Calculations on Zn9Ga4Te11 in #6 with r2SCAN yield a bulk modulus B of 48 GPa.
With r2SCAN, we obtain for Ta2Ni4Ir in #12 a bulk modulus B of 251 GPa.
Calculations on Cu3Ge in #139 with r2SCAN yield a bulk modulus B of 142 GPa.
Calculations on CsCdAs in #194 with r²SCAN+rVV10 yield a bulk modulus B of 30 GPa.
Calculations on NaDy3Mn4B16 in Pm with r2SCAN yield a bulk modulus B of 192 GPa.
With r²SCAN+rVV10, we obtain for K2BaOs4O12 in #148 a bulk modulus B of 96 GPa.
With r²SCAN+rVV10, we obtain for Ga3GeSbAs2 in #44 a bulk modulus B of 68 GPa.
With r²SCAN+U, we obtain for Cu2NiO3 in Pmmn a bulk modulus B of 127 GPa.
With r2SCAN, we obtain for Zr2Si3 in #119 a bulk modulus B of 136 GPa.
With r2SCAN, we obtain for Nd3ON2 in P-3m1 a bulk modulus B of 145 GPa.
Calculations on Bi3Co2NbO9 in #14 with r²SCAN+U yield a bulk modulus B of 122 GPa.
With r2SCAN, we obtain for LiF a bulk modulus B of 78 GPa. When it is measured, the bulk modulus is 67.1 GPa.
Calculations on Re6RuPt in #187 with r2SCAN yield a bulk modulus B of 365 GPa.
With r²SCAN+rVV10, we obtain for PbSnO3 in #161 a bulk modulus B of 144 GPa.
Calculations on Ag4Ni3O8 in #12 with r²SCAN+U+rVV10 yield a bulk modulus B of 138 GPa.
Calculations on YSiS in P3m1 with PBEsol yield a bulk modulus B of 99 GPa.